| compound | space group | system | theory | remark | result |
|---|---|---|---|---|---|
| Cu7TiV8O32 | P1 | - | r²SCAN+U+rVV10 | the magnetic order is undecided | largest atomic moment 0.67 μB; magnetisation 0.02 T; lead of parallel spins over the best other order 0.0 meV per magnetic atom |
| La2PtCu3 | Fmmm | - | r2SCAN | - | computed band gap 0.00 eV |
| YGe2 | Cmcm | (061) surface | r2SCAN | perhaps lowered by a distortion | surface energy 0.92 J/m² |
| cubic RuTeSe | P2_13 | - | r2SCAN | - | density 8.53 g/cm³; energy above competing phases 16 meV/atom; cohesive energy 4.14 eV/atom |
| Ca3Bi2Te6 | R-3m | - | r2SCAN | - | energy of the cheapest swap of two unlike atoms 0.35 eV |
| Bi2O2(SO3) | Aem2 | - | r²SCAN+rVV10 | - | computed band gap 3.17 eV |
| orthorhombic CaVO3 | - | neutral O vacancy (Vac_O) | r2SCAN | - | change of the net moment by a vacancy 2 μB |
| trigonal SiAs4Te7(0001) | P-3m1 | - | r²SCAN+rVV10 | - | semilocal electron affinity 4.35 eV; semilocal ionisation energy 4.54 eV |
| orthorhombic HfNbGe(210) | Pnma | - | r2SCAN | - | work function 4.26 eV |
| Mg3Co3(AsO4)4 | P21/c | - | r²SCAN+U | - | bulk modulus 69 GPa |
| monoclinic ScTiN2(101) | C2/m | - | r2SCAN | - | work function 2.37 eV |
| chromium germanium carbide MAX phase(10-10) | - | - | r2SCAN | - | work function 4.36 eV |